DFT results

[DFT (PBE)] tetragonal K2 La2 O12 Sn3 Zr1 [I4mm, #107]: formation energy per atom = -2.37 eV per atom
[DFT (PBE)] tetragonal As2 B1 In2 P1 [I-4m2, #119], substitutional zinc impurity at the boron site, 1 in 5: lattice parameter along the a axis = 3.964 Å, unit-cell edge length c = 17.72 Å, average distance from the dopant site to its 4 nearest neighbors = 2.576 Å, lattice volume change on a per-atom basis = 2.433 %
[vdW-DF-C09] 1T-PtSSe: theoretical band gap = 0.00 eV
[DFT (PBE)] monoclinic ordered Li2Ge0.5Si0.5S3 [Cm, #8], neutral vacant sulfur site (site 3 of 4), 36-atom cell, from the pure elements: ΔE_f = 2.51 eV
[r2SCAN meta-GGA] trigonal C2 I1 Y3 (11-20) surface [P-3m1, #164], 3.7 Å film: IP = 1.97 eV
[r2SCAN meta-GGA] A15 V3Ga [Pm-3n]: largest single-site spin moment (m_max) = 0.436 μB
[PBEsol+D3] orthorhombic Hg1 Mg2 Se1 Te2 (1 0 0) surface [Imm2, #44], 9.0 Å film: IP = 5.48 eV
[DFT (PBE)] dhcp copper (0001) surface, 6.3 Å film: work function Φ = 4.71 eV; vs lab value: Cu (Fm-3m): work function 4.4 eV (clean surface)